{"formula": "(100) SrPt2InSb surface", "sg": "P2_1/m", "case": "9.4 Å thin film", "xc": "HSE12s+SOC", "theoretical band gap [eV]": 0.0}
{"formula": "(0001) SnTe2 surface", "sg": "P-3m1", "case": "17.1 Å thin film", "xc": "HISS", "theoretical band gap [eV]": 0.0}
{"formula": "(11-20) In2Al3P4Sb surface", "sg": "R3m", "case": "4.1 Å thin film", "xc": "sX-LDA", "theoretical band gap [eV]": 2.3}
{"formula": "(100) Sn3O4 surface", "sg": "Pbam", "case": "18.2 Å thin film", "xc": "HSE06", "theoretical band gap [eV]": 1.6, "experimental value": "bulk Sn3O4 (phase not stated): band gap 2.9 eV (approximate value)"}
{"formula": "(110) LaLu2AlO6 surface", "sg": "Pmn2_1", "case": "9.3 Å thin film", "xc": "HISS", "theoretical band gap [eV]": 4.2}
{"formula": "(010) La5NiTe2 surface", "sg": "Pbam", "case": "6.3 Å thin film", "xc": "HSEsol", "theoretical band gap [eV]": 0.0}
{"formula": "NaBaAgSnSe4", "sg": "I-4", "xc": "N12-SX", "theoretical band gap [eV]": 1.7}
{"formula": "CrPd3", "sg": "Pm-3m", "xc": "LDA", "theoretical band gap [eV]": 0.0}
{"formula": "LaPt2Au2", "sg": "Immm", "xc": "HSE06", "theoretical band gap [eV]": 0.0}
{"formula": "(10-10) NiIn6Bi2 surface", "sg": "P-62m", "case": "20.6 Å thin film", "xc": "HISS", "theoretical band gap [eV]": 0.0}
{"formula": "Cd4MgZnS6", "sg": "P1", "xc": "r2SCANh", "theoretical band gap [eV]": 2.6}
{"formula": "AgGa4Al3", "sg": "C2/m", "xc": "HSE06", "theoretical band gap [eV]": 0.0}